DFT results

compound  theory  result
pristine Σ9(114) Co GB  PET-MAD (a learned potential)  grain boundary energy per unit area 1.12 J/m2; excess volume per unit grain boundary area 0.0639 Å
Σ11 (332) coincidence site lattice (CSL) boundary in Cu  r2SCAN meta-GGA  grain boundary energy per unit area 0.789 J/m2; excess volume per unit grain boundary area 0.243 Å; grain boundary specific resistivity 0.1839 fΩ m²
Mo Σ27(552) grain boundary  PET-MAD (a learned potential)  grain boundary energy per unit area 1.98 J/m2; excess volume per unit grain boundary area 0.240 Å
Σ = 5 (100) twist boundary in Rh  PET-MAD (a learned potential)  grain boundary energy per unit area 1.10 J/m2; excess volume per unit grain boundary area 0.268 Å